Calculations on 1L-Bi2Se3 supported on Tl(10-10) with r2SCAN+rVV10 yield an unrelaxed work of adhesion of 0.508 J/m2, an interlayer distance of 2.667 Å, a work function Φ of the contact of 3.715 eV and a change in E_vac after adding the 2D layer of 0.844 eV. With r2SCAN+rVV10, we obtain for a tetragonal MoO2(001)/SrF2(111) stack (remark: this method failed a lab check: work of separation) a W_sep of 1.09 J/m2. With r2SCAN+rVV10, we obtain for an Y2BiO2(103)/ZnSb(001) stack a closest atomic contact across the interface of 2.01 Å and an interface dipole (ID) of -0.55 eV. Calculations on S in place of Si at the interface of Ti5Si3(0001) on Si(111) (1.95×10¹⁴ per cm²) with hybrid DFT (HSE06) (remark: another sort of site lies lower; a lone dopant may differ; an idealized interface; the same calculation in r2SCAN failed its lab check) yield a Schottky barrier height change for electrons relative to the clean interface of -0.06 eV. Calculations on LaGa2 on AlN(000-1) with DFT (r2SCAN) yield an interface energy E_int of 1.34 J/m2. Calculations on a TiAl(110)/Ga2AsP(100) [zincblende (110)] Schottky contact with r2SCAN+rVV10 with HSE06 band edges (remark: this method failed a lab check: a barrier's change between two metals on one substrate) yield an n-type Schottky barrier height of 1.01 eV and a p-type Schottky barrier height of 0.75 eV. With r2SCAN+rVV10, we obtain for a PtSi(101)/PtO2(010) stack a closest atomic contact across the interface of 1.64 Å and an interface dipole (ID) of -2.21 eV. With r2SCAN+rVV10 with HSE06 band edges, we obtain for Pd(111) on Si3N4(0001) (β-silicon nitride structure) an n-type Schottky barrier height of 4.22 eV. Calculations on NbAl3/ZnTe(110) with r2SCAN with HSE06 band edges (remark: this method failed its lab check) yield an n-type Schottky barrier height of 1.07 eV and a p-type Schottky barrier height of 0.88 eV. Calculations on an In(101)/MoB2(10-14) stack with r2SCAN+rVV10 yield a W_sep of 1.85 J/m2, a closest atomic contact across the interface of 2.38 Å and a work function of the film minus that of the substrate of -0.75 eV. With r2SCAN+rVV10 with HSE06 band edges, we obtain for a PtSe2(0001)/SrV2O6(100) Schottky contact (remark: this method failed a lab check: a barrier's change between two metals on one substrate) an n-type Schottky barrier height of 0.50 eV and a p-type Schottky barrier height of 3.71 eV. With r2SCAN with HSE06 band edges, we obtain for largely disordered AuTl on amorphous HfO2 with 7 O/nm² between them (remark: a learned potential made the glass; doubtful) a p-type Schottky barrier height of 2.22 eV.